Compound	Case	Theory	Remark	Result
(0001) face of beta-Si3N4 bearing 6.0 fluorine atoms and 6.0 NH groups per square nanometer	etch step (*N)2(*NH)SiF + HCl(g) → (*N)(*NH)SiClF + *NH (HCl breaking the Si-N back bond (to *N)), 1.50 nm² surface cell	r2SCAN+rVV10	the saddle covers only a later part of the step	transition-state shift in the cell's outward dipole moment, referenced to the surface before the step -0.06 e Å
clean Si(001)-2×1	reaction SiHCl3(g) → SiCl3* + H* (dissociative adsorption) at facing atoms of two dimer rows (bare Si and bare Si), 2.36 nm² cell	r2SCAN+rVV10	a bare dimer is flat rather than buckled in some state	Δμz per cell at the TS relative to the surface before reaction (z along the outward normal) -0.32 e Å; Hirshfeld atomic charge q of the H reaction center at the transition state -0.09 e; change in the supercell's outward dipole moment upon forming the adsorbed products from the surface before the step -0.04 e Å